{"formula": "YZr2Rh", "sg": "P4mm", "xc": "DFT-r2SCAN", "resistivity from phonons at 300 K (in the basal plane) [μΩ cm]": 79.08, "resistivity from phonons at 300 K (along c) [μΩ cm]": 172.1, "electron-phonon coupling constant λ": 1.228, "electrons' mean free path at 300 K [nm]": 1.629}